First-principles data

Formula & Space group & Theory & Remark & Result & observed \\
\hline
Rb$_{3}$Mn$_{2}$F$_{9}$ & #166 & r2SCAN+U+rVV10 & the magnetic order is undecided & magnetic moment per atom 0.57 μ_B/atom & - \\
Cs2HgPb & Cmcm & r2SCAN+rVV10, from the elastic constants & - & longitudinal sound velocity v$_{l}$ (polycrystalline average) 1.71 km s⁻¹; polycrystalline shear wave velocity v$_{s}$ 0.83 km s⁻¹; Debye temperature (T$_{D}$) derived from the elastic tensor 74 K & - \\
Mn2Ni4AlSi & P4/mmm & DFT-r2SCAN & - & largest site-resolved magnetic moment 3.62 Bohr magnetons; volume magnetization μ$_{0M}$ 1.16 T; Fermi-level spin polarization magnitude 1 %; energy of the lowest non-ferromagnetic order relative to the ferromagnetic state 57.1 meV per magnetic atom & - \\
Li4MnN5 & P-3 & DFT-PBE & - & largest site-resolved magnetic moment 0.55 Bohr magnetons; volume magnetization μ$_{0M}$ 0.00 T; energy of the lowest non-ferromagnetic order relative to the ferromagnetic state -26 meV per magnetic atom & - \\
CaPtBe$_{2}$ & #166 & DFT-r2SCAN & - & volumetric mass density 6.77 g/cm^3; E$_{compound}$ − E$_{competing}$ phases 97 meV atom⁻¹; atomization energy per atom 4.38 eV atom⁻¹; N(E$_{F}$) 0.22 per eV per atom & - \\
GdYAl4 & F-43m & DFT-r2SCAN & - & mean atomic volume 20.3 A^3/atom & - \\
Ba$_{3}$Ta$_{2}$O$_{8}$ & #166 & DFT-PBE & - & volumetric mass density 6.41 g/cm^3; E$_{compound}$ − E$_{competing}$ phases 22 meV atom⁻¹; atomization energy per atom 6.59 eV atom⁻¹ & - \\
silver(I) iodide & #194 & DFT-HSE06 & - & theoretical E$_{gap}$ 1.98 eV & AgI (wurtzite, P63mc): band gap 2.8 eV (300 K) \\